Compound; Space group; Functional; Remark; Lattice thermal conductivity anisotropy ratio κ_max/κ_min at 600 K (BTE, r2SCAN); Lowest principal lattice thermal conductivity at 600 K from the phonon Boltzmann equation with r2SCAN force constants [W m⁻¹ K⁻¹]; Directionally averaged lattice contribution to the thermal conductivity at 600 K (DFT, r2SCAN) [W m⁻¹ K⁻¹]
HfMoO4; #65; Boltzmann equation in r2SCAN; without scattering by electrons or spins; 2.11; 5.27; 7.84